Simulation summary

hexagonal Ce₃CuSiS₇ [P6₃]
functional: DFT (r2SCAN)
net magnetic moment: 0.25 μB/atom

orthorhombic Hf₂AuAl₃ [Fmmm]
functional: DFT (r2SCAN)
absorption of a small sphere in water (400 to 700 nm): 12 μm²/μm³
absorption of a small sphere in water (700 to 1350 nm): 4.8 μm²/μm³

trigonal Mo₃OsBe₈ [P3m1]
functional: DFT (r2SCAN)
nearest neighbours (Be–Be): 2.17 Å
nearest neighbours (Mo–Be): 2.55 Å
nearest neighbours (Os–Be): 2.57 Å

triclinic C₁₄H₂₄Br₃CoN₄ [P1̄]
functional: r²SCAN+rVV10 shifted to the HSE06 gap
computed onset above band gap: 0.11 eV
onset of direct absorption at 10 per μm: 2.64 eV
direct absorption at 589 nm: 0.00 per μm
efficiency of an ideal solar cell 0.5 μm thick by direct absorption: 10.4 %

trigonal Cs₃BiV₂O₈ [P3̄m1]
functional: DFT (r2SCAN)
quadrupole coupling size (V): 1.51 MHz
highest NQR line (V): 0.323 MHz

tetragonal Ta₄MnPt₅ [P4/mmm]
functional: DFT (r2SCAN)
mean Bader basin volume (Ta): 13.4 Å³
mean Bader basin volume (Mn): 10.6 Å³
mean Bader basin volume (Pt): 18.9 Å³

orthorhombic Pd₅Cu₃ [Fmmm]
functional: DFT (r2SCAN)
interband ε2 (0.5 eV): 105
interband ε2 (0.75 eV): 52
interband ε2 (1 eV): 39
interband ε2 (1.25 eV): 30
interband ε2 (1.5 eV): 25
interband ε2 (2 eV): 17

KCaAs [P4/nmm]
functional: hybrid DFT (HSE06)
computed least direct gap: 2.34 eV
computed band gap with spin-orbit coupling: 2.13 eV

monoclinic Fr₃P₂ [C2/c]
functional: r²SCAN+rVV10
site moments (P): 0.15 μB

tetragonal Rb₃Mn₂Br₇ [I4/mmm]
functional: r²SCAN+U+rVV10
bulk over shear modulus: 2.38
longitudinal sound speed: 3.07 km/s
transverse sound speed: 1.59 km/s
mean sound speed: 1.78 km/s
Debye temperature: 167 K
minimum lattice thermal conductivity: 0.34 W/(m K)

orthorhombic Hf₃Fe [Immm]
functional: DFT (r2SCAN)
formation energy: 0.00 eV/atom

cubic Rh₇Zn [Fm3̄m]
functional: DFT (r2SCAN)
states at the Fermi level: 1.02 per eV per atom